DFT results

Formula	Space group	measured	Theory	Result
LiNbO3-type magnesium metastannate	-	MgSnO3 (phase not stated): optical gap 3.38 eV (film, direct allowed, spray-deposited from 1:1 Mg:Sn solution, annealed at 500 C, Tauc plot)	HSE06	calculated direct gap Eg^dir 4.26 eV; calculated SOC-corrected band gap 4.15 eV
MgTiF6 (magnesium hexafluorotitanate)	Fm-3m	-	PBE0	calculated direct gap Eg^dir 7.74 eV; mass density 2.71 g/cm3; energy relative to competing phases -73 meV atom⁻¹
HfZrSeS5	Pm	-	HSE06	calculated direct gap Eg^dir 1.90 eV
CsMgSbTe3	Cmc21	-	HSE06	calculated direct gap Eg^dir 1.14 eV
N4PbSnZn2	Pmn21	-	HSE06	calculated direct gap Eg^dir 0.60 eV; calculated SOC-corrected band gap 0.61 eV; mass density 7.63 g/cm3; energy relative to competing phases 276 meV atom⁻¹
In3SbTe3	Cm	-	r2SCAN+rVV10	calculated direct gap Eg^dir 0.42 eV
Na3Cu2FeO6	C2/m	-	r2SCAN+U	calculated direct gap Eg^dir 0.33 eV
Ag2Al2S3Se	C2	-	HSE06	calculated direct gap Eg^dir 2.93 eV